With a mean-field microkinetic model on optB88-vdW//rev-vdW-DF2 (worse than guessing on published processes), we obtain for thermal atomic layer deposition of IrAl from IrF6, followed by Al(CH3)2Cl and then H2, on the mixed Al/Ir-terminated IrAl(110) surface (doses: 10 Pa for 2 s then 100 Pa for 10 s then 100 Pa for 10 s, with 5 s purges) (remark: this model missed its lab check; saturation is unsure, as dense layers rebuild the surface; a dose's limit may be the assumed depth at some temperatures; near this end, the cycles swing, perhaps falsely, and their mean is taken) a lowest deposition temperature within the ALD window, scanned from 50 to 400 °C of 400 °C and a maximum deposition temperature within the ALD window, scanned from 50 to 400 °C of 400 °C.